{"compound": "Hf-Ti-Cu compound HfTiCu", "space_group": "I4mm, No. 107", "system": "under uniaxial strain of +3% in the [100] direction", "method": "DFT (r2SCAN)", "remark": "without LO-TO splitting", "top zone-centre optical mode [1/cm]": 247}
{"compound": "ordered GaP0.8Sb0.2", "space_group": "R3m, No. 160", "system": "pressure: 3 GPa", "method": "GFN1-xTB (tight binding)", "cell volume per atom [Å³/atom]": 23}
{"compound": "Ti4C2GeAl", "space_group": "P-6m2, No. 187", "method": "BEEF-vdW", "electronic DOS in a window of about ±0.2 eV centered on the Fermi energy [states/eV per atom]": 0.401}
{"compound": "LiTiPdAl", "space_group": "F-43m", "method": "PET-OMAD-S (machine-learned potential)", "isotropic shear modulus μ (Hill approximation) [GPa]": 60.26, "Young's modulus E in the Hill approximation [GPa]": 154.2, "C11 [GPa]": 159.3, "C12 [GPa]": 95.18, "C44 [GPa]": 91.81, "Voigt-Reuss-Hill Poisson ratio ν_VRH": 0.280}